| formula | symmetry | functional | modulus of elasticity in shear [GPa] | Young's modulus [GPa] |
|---|---|---|---|---|
| kotoite-type Mg3B2O6 | - | r2SCAN meta-GGA | 86 | 213 |
| tetragonal InPd4Mn2Sb | P4/mmm | r2SCAN meta-GGA | 30 | 84 |
| Lu5Ni2Sb | I4/mcm | r2SCAN meta-GGA | 27 | 72 |
| orthorhombic TiSc2O5 | Cmc2_1 | r²SCAN+rVV10 | 71 | 187 |